Calculated properties

- Ta9Fe11Sb10 [P-4m2], double counting: fixed, bands: r2scan, kelvin: 600: r2SCAN+DMFT at 600 K with a fixed double counting relative change in resistivity for a tenfold reduction in the assumed scattering rate 1 %, thermoelectric power factor S²σ of the paramagnetic phase at 600 K from DMFT 0.5 μW/(cm K²), κ_el (DMFT, PM phase, T = 600 K) 0.6 W/m-K
- Bi1 Cs1 Te4 Y4 [R-3m, no. 166]: DFT (r2SCAN) K_0 44 GPa
- CsInWO4BrCl [P-1]: hybrid DFT (HSE06) net magnetization 0.0 μ_B/atom
- Ba1 Mg1 S4 Si1 [Ama2, no. 40]: time-dependent r2SCAN main peak position of the TDDFT energy-loss function 20.2 eV